First-principles data

| crystal | case | functional | remark | energy change on going from the flat-lying to the heaped or upright form [eV] |
|---|---|---|---|---|
| cluster of 2 Re atoms on a 1L h-BN sheet | unreacted with the surface | HSE06+D3(BJ)//r2SCAN+rVV10 | the same calculation in r2SCAN+rVV10 missed its lab check; the flat form may be barely stable, or a saddle | -0.27 |
| 3-atom Bi nanocluster on Mo(110) with O occupying threefold hollows in a (2×1) superstructure at 50% of a monolayer | unreacted with the surface | r2SCAN+rVV10 | this method missed its lab check | 2.02 |